DFT results

monoclinic HfO2, Nb-for-Hf substitution next to a Ba-for-Hf substitution, minimum-energy configuration at every charge state by HSE (remark: not checked against measurements) -> relaxation volume at charge -1, Fermi level at the top of the valence band 16.1 Å^3, relaxation volume in charge state -1 with the Fermi level at the conduction band minimum 16.0 Å^3, formation energy shift per percent of tensile biaxial (001) strain, q = -1, at E_F = E_V -346 meV/%, first derivative of the defect formation energy with respect to tensile strain, [100] uniaxial stress, q = -1, Fermi level pinned at the top of the valence band -149 meV/%
wurtzite GaN (#186), vacant N site next to an In-for-Ga substitution, minimum-energy configuration at every charge state by DD-r²SCAN (remark: not checked against measurements) -> relaxation volume at charge +2, Fermi level at the top of the valence band 10.3 Å^3, relaxation volume in charge state +2 with the Fermi level at the conduction band minimum 22.4 Å^3, formation energy shift per percent of tensile biaxial (001) strain, q = +2, at E_F = E_V -251 meV/%, dE_f/dε for uniaxial stress ∥ [100] (ε > 0 in tension, q = +2, E_F = E_VBM, min. over orientations) -110 meV/%, upper limit over orientations of the formation energy vs. tensile strain slope, uniaxial stress along [100], charge +2, Fermi energy at the valence band edge -71 meV/%
theta-Al2O3, H at an interstitial site next to a N-for-O substitution, minimum-energy configuration at every charge state by HSE (remark: not checked against measurements) -> Ω_rel at q = 0 3.7 Å^3, formation energy sensitivity to equibiaxial tensile strain in the (001) plane for the defect with charge 0, ∂E_form/∂ε -79 meV/%, slope of defect formation energy vs. axial tensile strain, uniaxial stress in the [100] direction, q = 0 -38 meV/%